Calculated properties

Cs₃AcNp₂Te₆ in C2/m
functional: r2SCAN+rVV10 shifted to the HSE06 gap
refractive index at 589 nm (nearly perpendicular to the ab plane): 2.46
refractive index at 589 nm (at 8° from a): 2.76
refractive index at 589 nm (along b): 3.10

Cu₂MgGeSe₄ in I-42m
functional: r2SCAN shifted to the HSE06 gap
refractive index at 589 nm (across c): 3.28
refractive index at 589 nm (along c): 3.49

Rb2Tl2ZnF6 in C2/m
functional: r2SCAN shifted to the HSE06 gap
refractive index at 589 nm (along b): 1.65
refractive index at 589 nm (at 32° from c): 1.66
refractive index at 589 nm (at 17° from a): 1.67

CsTlTiCl₆ in P312
functional: r2SCAN+rVV10 shifted to the HSE06 gap
refractive index at 589 nm (across c): 2.10
refractive index at 589 nm (along c): 1.87

C₁₈H₂₆K₂N₂O₄S₄ in P-1
functional: r2SCAN+rVV10 shifted to the HSE06 gap
refractive index at 589 nm (at 51° from b): 1.77
refractive index at 589 nm (at 31° from c): 1.80
refractive index at 589 nm (at 28° from a): 1.94

Mo2(PO4)3 in P1
functional: r2SCAN+U shifted to the HSE06 gap
refractive index at 589 nm (at 36° from c): 1.58
refractive index at 589 nm (at 58° from c): 1.81
refractive index at 589 nm (at 22° from a): 1.81

NaCdSe in P-1
functional: r2SCAN+rVV10 shifted to the HSE06 gap
refractive index at 589 nm (at 45° from a): 2.79
refractive index at 589 nm (at 34° from c): 2.89
refractive index at 589 nm (at 29° from b): 3.36

CuPd2O5 in C2/c
functional: r2SCAN shifted to the HSE06 gap
refractive index at 589 nm (at 35° from c): 4.01
refractive index at 589 nm (along b): 4.38
refractive index at 589 nm (at 11° from a): 4.63